compound, space group, case, theory, remark, result
Sn6Ge7Pb3, Pm, pressurized to 2 GPa, r²SCAN, -, longest distance from Sn to its first shell of neighbours 2.825 Å; change in volume -3.855 %
HfTi2Cr2N5, R3m, "under biaxial strain of +2.4% in the (0001) plane, other dimensions fixed", HSE06, -, calculated band gap 0.00 eV
P2TeSeS, C2/m, -, PBEsol+D3(BJ), doubtful: it relaxed to a cell whose proportions differ from the given one's by over 8%, hole mass (harmonic mean over directions) 0.132 m_e
Ti3GaC, Pm-3m, under biaxial strain of +3% in the (001) plane, r²SCAN, -, volume 14.9 Å³ per atom
NbMo8, I4/mmm, -, MACE-MPA-0 (machine-learned potential), -, volume 16.0 Å³ per atom
MgLi3, Pm-3m, -, PBEsol, doubtful, mean Fermi velocity 7.441 10⁵ m/s
AlB2N3, Cm, at 4.5 GPa, rev-vdW-DF2, -, volume 8.7 Å³ per atom
BaCo6As2, P4/mmm, -, PET-OMat-S (machine-learned potential), -, volume 15.9 Å³ per atom